{"compound": "CsGeB3O7", "space_group": "Pna2_1", "system": "using the r²SCAN-relaxed structure", "method": "HISS", "calculated lowest direct bandgap [eV]": 7.76, "lab value": "band gap = 5.76 eV"}
{"compound": "magnesium boride MgB4", "space_group": "Pnma", "method": "r²SCANh", "calculated lowest direct bandgap [eV]": 1.24}